Formula & Space group & System & Theory & Remark & Isotropic ¹¹⁵In hyperfine coupling a [MHz] & Axial ¹¹⁵In hyperfine coupling b (A∥ = a + 2b) [MHz] \\
\hline
bixbyite indium oxide & Ia$\bar{3}$, cubic & Mg substitutional on In next to a F substitutional on O, charge +1, spin 1/2, on the In site with 6 O at a mean 2.18 Å, about C1 symmetry, nucleus: In with 6 O at 2.14 to 2.19 Å, 2.19 Å from the atom with the most spin & r2SCAN on HSE06 geometries & the isotropic part lacks core polarization & -130 & -3.34 \\
InGaZnO4 & P2/m & Hf on In's site next to interstitial O, Ga and Zn ordered in rows, charge 0, spin 1/2, on the In site with 6 O at a mean 2.19 Å, about Cs symmetry, nucleus: In with 6 O at 2.09 to 2.25 Å, 4.45 Å from the atom with the most spin, mean of 2 alike & HSE06 & this charge is never the stable one; the isotropic part lacks core polarization & 11.8 & 1.70 \\